Simulation summary

Crystal  Space group  Case  Theory  Remark  Result
LaScNi2Si2  P-3m1  (11-20) surface, 4.1 Å film  hybrid DFT (HSE06)  -  work function 3.35 eV
orthorhombic Ta$_{2}$Ni$_{2}$GeSi  Pmc2$_{1}$, #26  -  DFT (r2SCAN)  -  formation energy -0.58 eV per atom
trigonal Bi$_{4}$Sb$_{2}$SeTe$_{8}$  P3m1, #156  $\mathrm{V_{Bi}}^{×}$ center (site 2 of 4), 45-atom cell, chemical potentials of the pure elements  r2SCAN+rVV10  doubtful: it includes the strain energy of another functional's geometry  formation energy 2.44 eV
Mg3ZnIn2  P4/mmm  (110) surface, 6.7 Å film  WC  -  work function 3.55 eV
rhombohedral LaIrAs$_{2}$(11$\bar{2}$0) surface  R$\bar{3}$m, #166  10.2 Å thick film  DFT (r2SCAN)  -  mean distance to the nearest neighbour 2.596 Å; distance between the film's outermost nuclei 8.400 Å; shortest distance between two atoms 2.392 Å
monoclinic NiAl$_{2}$  C2/m, #12  -  DFT-LDA  -  density of states within about 0.2 eV of the Fermi level 0.418 states/eV per atom
monoclinic CdZn$_{3}$Se$_{4}$  Cm, #8  $\mathrm{Al_{Zn}}$ center (site 1 of 3), 1 out of 12  optB86b-vdW  doubtful: it includes the strain energy of another functional's geometry  substitution energy 0.63 eV
orthorhombic CsTe  Pbam, #55  $\mathrm{Ba_{Cs}}$ center, with 12.5% barium  DFT (r2SCAN)  -  net spin moment of the cell 1 μB; largest spin moment on one atom 0.158 μB
Ga3Al3P2As4  Pmm2  Ge substituting for Ga (next to 3 As and 1 P), 1 in 6  DFT (r2SCAN)  doubtful  lattice constant b 11.97 Å
cubic Ca$_{2}$Ta$_{2}$O$_{7}$  Fd$\bar{3}$m, #227  $\mathrm{As_{O}}$ center (next to 4 Ca), 1 out of 28  r2SCAN-L  -  net spin moment of the cell 1 μB; largest spin moment on one atom 0.359 μB
tetragonal Pd$_{2}$NiAu(110) surface  P4/mmm, #123  7.9 Å thick film  DFT (r2SCAN)  -  magnetic moment 0.40 μB per atom
tetragonal Hf$_{2}$PdAu$_{3}$  P4mm, #99  $\mathrm{Zr_{Hf}}$ center (next to 9 Au and 1 Pd), 1 out of 8  vdW-DF2  -  density of states within about 0.4 eV of the Fermi level 0.380 states/eV per atom